AuIrTi$_4$ in P4/mmm, tetragonal by PET-OMat-S (machine-learned potential) → lowest optical phonon at the zone centre (negative if imaginary) 66.51 cm⁻¹
Na2K3Br5 in C2/m, on the lattice of Na2Tl3Br5 by r²SCAN → lowest optical phonon at the zone centre (negative if imaginary) 39.63 cm⁻¹, mean electronic relative permittivity 2.535, long-wavelength refractive index (mean over directions) 1.592
Ir$_2$ZrAs$_2$ in I4/mmm, tetragonal, on the lattice of ZrCo2As2 by MACE-MPA-0 (machine-learned potential) → lowest optical phonon at the zone centre (negative if imaginary) 102.6 cm⁻¹
InHg$_2$AgSe$_3$S in Cm, monoclinic by GGA-PBEsol → lowest optical phonon at the zone centre (negative if imaginary) 24.51 cm⁻¹
Cu$_3$PdPt$_2$ in P4/mmm, tetragonal by GGA-PBEsol → lowest optical phonon at the zone centre (negative if imaginary) 67.86 cm⁻¹
ZrSrGe$_2$O$_7$ in C2, monoclinic by GGA-PBEsol → lowest optical phonon at the zone centre (negative if imaginary) 54.90 cm⁻¹, mean electronic relative permittivity 3.723, long-wavelength refractive index (mean over directions) 1.929
beta-cristobalite silica in I$\bar{4}$2d, tetragonal, +3% shear strain between [110] and [001] by non-SCC DFTB (tight binding) → lowest optical phonon at the zone centre (negative if imaginary) 131.0 cm⁻¹
NaAcSbH in P-6m2, +1% uniaxial strain along [0001] by r²SCAN → lowest optical phonon at the zone centre (negative if imaginary) 64.86 cm⁻¹
ordered MgSe$_{0.5}$Te$_{0.5}$ in P3m1, trigonal by GGA-PBEsol → lowest optical phonon at the zone centre (negative if imaginary) 45.25 cm⁻¹, mean electronic relative permittivity 5.272, long-wavelength refractive index (mean over directions) 2.296, birefringence (extraordinary less ordinary index) 0.036
Pt5Cu in Cmmm by HSE06 → lowest optical phonon at the zone centre (negative if imaginary) 96.18 cm⁻¹
In$_3$Hg$_3$As$_2$PSe$_3$ in Cm, monoclinic by optPBE-vdW → lowest optical phonon at the zone centre (negative if imaginary) 24.22 cm⁻¹
NaH$_2$N in P$\bar{4}$2$_1$m, tetragonal, -1.5% biaxial strain in the (001) plane, other dimensions held by PBEsol+D3(BJ) → lowest optical phonon at the zone centre (negative if imaginary) 164.7 cm⁻¹
La4Se5S in P-1 by GGA-PBEsol → lowest optical phonon at the zone centre (negative if imaginary) 57.73 cm⁻¹, mean electronic relative permittivity 6.740, long-wavelength refractive index (mean over directions) 2.596
Mg$_3$RbCsSiAs$_4$ in P2, monoclinic, +3% shear strain between [010] and [100] by GGA-PBEsol → lowest optical phonon at the zone centre (negative if imaginary) 41.29 cm⁻¹
HfLi$_2$K$_2$Te$_4$ in C222, orthorhombic by GGA-PBEsol → lowest optical phonon at the zone centre (negative if imaginary) 30.95 cm⁻¹, mean electronic relative permittivity 5.091, long-wavelength refractive index (mean over directions) 2.256
Pd$_3$Ru$_3$Ge$_2$Si in P$\bar{6}$, hexagonal by GGA-PBEsol → lowest optical phonon at the zone centre (negative if imaginary) 50.27 cm⁻¹
PdZr in P4/nmm, tetragonal, on the lattice of TaPd by GGA-PBEsol → lowest optical phonon at the zone centre (negative if imaginary) 141.5 cm⁻¹
B$_3$N$_2$P in C222, orthorhombic, at 3 GPa by GGA-PBEsol → lowest optical phonon at the zone centre (negative if imaginary) 361.3 cm⁻¹, mean lattice thermal conductivity at 300 K 115.4 W/(m K), mean lattice thermal conductivity at 300 K with a single isotope of each element 123.3 W/(m K)
D022 TaAl3 in I4/mmm, +1.5% shear strain between [100] and [001] by HSE06 → lowest optical phonon at the zone centre (negative if imaginary) 165.2 cm⁻¹
NiCoHfSi$_3$ in R3m, rhombohedral, +1% biaxial strain in the (0001) plane, other dimensions held by GGA-PBEsol → lowest optical phonon at the zone centre (negative if imaginary) 107.2 cm⁻¹
vacancy-ordered double perovskite rubidium hexabromopalladate in Fm$\bar{3}$m, cubic by GGA-PBEsol → lowest optical phonon at the zone centre (negative if imaginary) 21.95 cm⁻¹
AuYGe in P6$_3$mc, hexagonal by r²SCAN → lowest optical phonon at the zone centre (negative if imaginary) 67.19 cm⁻¹
ordered Mg$_{0.6}$Zn$_{0.4}$Te in I$\bar{4}$m2, tetragonal by GGA-PBEsol (remark: doubtful: two programs disagree under PBEsol) → lowest optical phonon at the zone centre (negative if imaginary) 12.38 cm⁻¹, birefringence (extraordinary less ordinary index) -0.060
CdNaPSe$_4$ in I$\bar{4}$, tetragonal by MACE-MPA-0 (machine-learned potential) (remark: doubtful: it relaxed to a cell whose proportions differ from the given one's by over 8%) → lowest optical phonon at the zone centre (negative if imaginary) 27.18 cm⁻¹
Mn$_2$La$_2$O$_3$Te$_2$ in I4/mmm, tetragonal, -2.4% biaxial strain in the (100) plane by Hartree-Fock → lowest optical phonon at the zone centre (negative if imaginary) 48.67 cm⁻¹
AlSrF$_6$ in Fm$\bar{3}$m, cubic by r²SCAN → lowest optical phonon at the zone centre (negative if imaginary) 24.78 cm⁻¹
AlCu$_2$BSe$_4$ in I$\bar{4}$, tetragonal by GGA-PBEsol → lowest optical phonon at the zone centre (negative if imaginary) 65.66 cm⁻¹, mean electronic relative permittivity 9.118, long-wavelength refractive index (mean over directions) 3.020
Ga$_2$In$_2$S$_3$Se in Cm, monoclinic, +3% biaxial strain in the (100) plane by SevenNet-0+D3(BJ) (machine-learned potential) → lowest optical phonon at the zone centre (negative if imaginary) 30.68 cm⁻¹
AgCo$_3$NbTa in R3m, rhombohedral by HSE06 → lowest optical phonon at the zone centre (negative if imaginary) -54.53 cm⁻¹
ε-dititanium nitride by GFN1-xTB (tight binding) → lowest optical phonon at the zone centre (negative if imaginary) -140.5 cm⁻¹
TeS in P1, triclinic, -1% biaxial strain in the (001) plane by r²SCAN (remark: doubtful: it relaxed to a cell whose proportions differ from the given one's by over 8%) → lowest optical phonon at the zone centre (negative if imaginary) 48.76 cm⁻¹, mean electronic relative permittivity 9.820, long-wavelength refractive index (mean over directions) 3.134
Zr2Tl in I4/mmm by HSE06 → lowest optical phonon at the zone centre (negative if imaginary) 115.4 cm⁻¹